Calculations on F at the O position (6-fold site) in hexagonal lanthanum oxide (1-in-18 doping, with +1% equibiaxial strain parallel to (0001)) with PBE (remark: doubtful) yield a ΔE_sub of 0.6 eV.
With PBEsol, we obtain for Ga2LaO6Y [R32] (remark: doubtful: it includes the strain energy of another functional's geometry) a formation energy from the elements of -2.8 eV atom⁻¹.
With vdW-DF2, we obtain for Co2LiO4 [P2/m] (remark: doubtful) a mean density of states in a window of roughly ±0.4 eV centred on E_F of 0.506 states/eV per atom and a spin polarization near E_F of -62.71 %.
Experiment gives PbGeO3 (phase not stated) an optical gap of 3.94 eV (powder, nanostructure, flower-like microstructures of nanorods 100-300 nm wide, optical absorption edge). With HSE03, we obtain for PbGeO3 (lead metagermanate) [Cm] a calculated bandgap energy of 0.5 eV.
With PBEsol, we obtain for a CoNbO4(110) slab [C2/m] (d_slab = 7.2 Å) an ionisation energy of 5.8 eV.
Calculations on ordered RbTa0.5Nb0.5O3 [I4mm] with PBE (remark: doubtful) yield a hole effective mass (harmonic mean over directions) of 1.634 m_0.
With r2SCAN, we obtain for N3NbTiZr [Imm2] a unit-cell parameter a of 3.114 angstrom, a lattice parameter b of 4.421 angstrom, a cell parameter along the c axis of 9.427 angstrom, a ρ_calc of 7.012 g cm⁻³, an average distance from each atom to its closest neighbor of 2.174 angstrom and a shortest interatomic distance d_min of 2.120 angstrom.
Calculations on InGa2PAs2 [Imm2] with GFN1-xTB (tight binding) yield a formation energy referenced to the Imm2 phases of Ga3PAs2 and In3PAs2 of -168.0 meV per atom.
Calculations on the (010) surface of Na6ZnSn2 [C2/m] (8.1 Å film) with PBEsol yield a mean density of states in a window of roughly ±0.2 eV centred on E_F of 0.397 states/eV per atom.
With rSCAN, we obtain for Ga at the Si position (site 4 of 6) in IrPdSi2 [Pmm2] (16.7% Ga doping) a mean density of states in a window of roughly ±0.4 eV centred on E_F of 0.288 states/eV per atom.
Calculations on a N2ScY(010) slab [C2/m] (d_slab = 8.3 Å) with HSEsol yield a calculated bandgap energy of 1.2 eV.
Calculations on a (100) slab of PtBi2 (platinum dibismuthide) [I4/mmm] (d_slab = 8.5 Å) with LDA yield a mean density of states in a window of roughly ±0.2 eV centred on E_F of 0.490 states/eV per atom.
Calculations on an AlO6ScY2(11-20) slab [P-6m2] (d_slab = 5.3 Å) with PBEsol yield a calculated bandgap energy of 3.0 eV.
With PET-OMat-S (machine-learned potential), we obtain for Pb at the Bi position (site 3 of 3) in AlBi3O6 [R3] (1/9 substitution) a ΔE_sub of 0.6 eV.
Calculations on Sb substituting for Ge in GeSi2N4 [Cc] (1 in 4) with r2SCAN (remark: doubtful: it includes the strain energy of another functional's geometry) yield a ΔE_sub of 4.0 eV.
Calculations on a neutral vacant In site in Ag3Au3In2 [P2] (supercell size: 32 atoms, reference: pure elements) with r2SCAN yield an energy of formation of 0.2 eV.